r2SCAN+rVV10 run on monoclinic CsTl₃Se₂ in C2/m finished: energy offset between the first and second valence bands = 0.14 eV
r2SCAN+rVV10 run on tetragonal CsAuBr3 perovskite in I4/mmm finished: energy offset between the first and second valence bands = 0.85 eV